Computed values

formula & space group & system & theory & remark & result & experiment \\
\hline
ZrRh$_{7}$ & Fm$\bar{3}$m, no. 225 & - & r2SCAN, from the Fermi surface & - & mean plasma energy ħω_p 6.63 eV & - \\
CuPt-ordered Ga$_{2}$AsP & - & - & DFT-r2SCAN & - & cell volume per atom 21.5 Å3/atom & - \\
RaInAlSe$_{4}$ & P4/nbm, no. 125 & - & r2SCAN+rVV10, without spin-orbit coupling, averaged at 300 K, over all directions & - & average hole effective mass 1.06 m_e & - \\
Rh$_{2}$BiSb & P$\bar{6}$m2, no. 187 & - & DFT-PBEsol & - & cell volume per atom 19.7 Å3/atom & - \\
Ag$_{2}$CdGeSe$_{2}$S$_{2}$ & C2, no. 5 & - & r2SCAN+rVV10 & - & theoretical band gap 0.65 eV & - \\
θ-Al2O3 & C2/m & - & DFT-r2SCAN & with most of the surface rearranged & elongation of the Wulff polyhedron 1.1; flatness of the Wulff construction 1.41; surface area fraction of the dominant form on the equilibrium crystal shape 47 %; Wulff-averaged surface energy 1.05 J/m2; formation energy of a 5 nm nanoparticle -3.197 eV atom⁻¹; Wadell sphericity of the Wulff polyhedron 0.813 & Al2O3 (phase not stated): mean surface energy 0.905 J/m² (polycrystal) \\
InAlP2 & P-4m2 & - & DFT-r2SCAN & - & theoretical density 3.68 g/cm^3; energy relative to competing phases 14 meV atom⁻¹; atomization energy per atom 3.74 eV atom⁻¹ & - \\
FeNi$_{12}$Ge$_{3}$ & Im$\bar{3}$m, no. 229 & - & DFT-r2SCAN & - & site magnetic moment (max.) 3.29 μ_B; spontaneous magnetization 0.46 T; magnitude of the spin polarisation P at the Fermi energy 61 %; energy of the lowest non-ferromagnetic order relative to the ferromagnetic state 121 meV per magnetic atom & - \\
Sr$_{2}$Pr$_{2}$NiCrO$_{8}$ & Amm2, no. 38 & - & r2SCAN+rVV10 & - & cell volume per atom 12.9 Å3/atom & - \\
ZnAlAsSe & Pmn21 & - & derived from HSE06, and from the study of doping limits (r2SCAN+rVV10, against HSE06's band edges) & - & energy span from the hole-doping limit to the electron-doping limit 1.54 eV & - \\
GdFeO3-type bismuth manganese trioxide & - & - & DFT-r2SCAN & - & heat of formation -1.66 eV atom⁻¹ & - \\
FeCo3B4 & Pm & (012) surface & DFT-r2SCAN & - & r2SCAN energy change on adsorption of H$_{2}$O without dissociation -0.65 eV & - \\
Co$_{2}$MnSb & P4/mmm, no. 123 & - & DFT-r2SCAN & - & theoretical density 9.05 g/cm^3; energy relative to competing phases 103 meV atom⁻¹; atomization energy per atom 3.87 eV atom⁻¹; DOS at the Fermi level 0.27 per eV per atom & - \\
cubic BaNbO$_{3}$ & - & - & phonons alone in r2SCAN, at 300 K & - & mean free path of conduction electrons at 300 K with the r2SCAN meta-GGA 16.0 nm & - \\
Zr5Sb3 & Pnma & - & r2SCAN+rVV10 & - & magnetic moment per atom 0.00 μ_B/atom & - \\
LaNiCuSi$_{2}$ (001) surface & I$\bar{4}$m2, no. 119 & spin polarisation off & DFT-r2SCAN & - & specific surface energy 1.62 J/m2 & - \\
Na$_{7}$Sr$_{8}$Mn$_{8}$FeH$_{48}$ & P1, no. 1 & - & DFT-r2SCAN & - & K$_{0}$ 36 GPa & - \\
Cd2InSb5 & C2/m & (10-1) surface & RPBE & - & specific surface energy 0.06 J/m2 & - \\
Fe$_{5}$Pd$_{7}$ & P4/mmm, no. 123 & - & DFT-PBEsol & - & average energy of a set of vacancies 1.49 eV & - \\
alpha-lithium metagallate (11$\bar{2}$0) surface & R$\bar{3}$m, no. 166 & - & DFT-r2SCAN & on (11−20), next to Ga, Li and O & r2SCAN E$_{act}$ for surface dissociation of H$_{2}$ (gas-phase initial state) 0.204 eV; dissociation barrier of adsorbed H$_{2}$ (r2SCAN) 0.38 eV; E$_{TS}$(H$_{2}$ dissociation, r²SCAN) 0.20 eV & - \\
MgZnSn$_{2}$O$_{6}$ & R3, no. 146 & - & DFT-HSE06 & - & theoretical minimum direct energy gap 3.96 eV & - \\
Ca2ZnAsN & P21/m & (012) surface & r2SCAN+rVV10 & - & ionization potential (IP) 3.91 eV & - \\
Ca$_{3}$Zr$_{2}$O$_{7}$ & Cmc2$_{1}$, no. 36 & - & DFT-r2SCAN & - & K$_{0}$ 144 GPa & - \\
Na2Zn3F8 & C2/m & (110) surface & DFT-r2SCAN & - & specific surface energy 0.51 J/m2 & - \\
Sc$_{2}$Te$_{3}$ (scandium sesquitelluride) & Fddd, no. 70 & interstitial hydrogen atom & r2SCAN+rVV10, against HSE06's band edges & - & ionisation energy of the defect's deepest level with respect to the closer band edge 0.29 eV; position of the defect's donor level below E$_{CBM}$ 0.29 eV; acceptor ionisation energy (E$_{A}$ − E$_{V}$) 0.31 eV; formation energy of H_i⁺ at the VBM 1.47 eV & - \\
TlCu$_{3}$Te$_{3}$ & R$\bar{3}$, no. 148 & - & DFT-r2SCAN & - & G 8 GPa; Young modulus 23 GPa & - \\
Zr$_{2}$GeTe & R3m, no. 160 & - & r2SCAN+rVV10 & - & elongation of the Wulff polyhedron 1; flatness of the Wulff construction 1.127; surface area fraction of the dominant form on the equilibrium crystal shape 64 %; Wulff-averaged surface energy 1.23 J/m2; formation energy of a 5 nm nanoparticle -0.754 eV atom⁻¹; Wadell sphericity of the Wulff polyhedron 0.88 & - \\
MgZnS2 & I-42d & - & DFT-r2SCAN & - & magnetic moment per atom 0.00 μ_B/atom & - \\
ScTaO4 & I41md & - & DFT-HSE06 & - & theoretical band gap 4.84 eV & - \\
hexagonal YGaO$_{3}$ (11$\bar{2}$0) surface & P6$_{3}$cm, no. 185 & - & r2SCAN+rVV10 & - & ionization potential (IP) 6.13 eV & - \\
Y3Tl & Pm-3m & - & DFT-r2SCAN & - & theoretical density 6.76 g/cm^3; energy relative to competing phases 65 meV atom⁻¹; atomization energy per atom 3.86 eV atom⁻¹; DOS at the Fermi level 0.68 per eV per atom & - \\
double perovskite strontium iron rhenium oxide & I4/m, no. 87 & - & DFT-r2SCAN & - & heat of formation -2.43 eV atom⁻¹ & - \\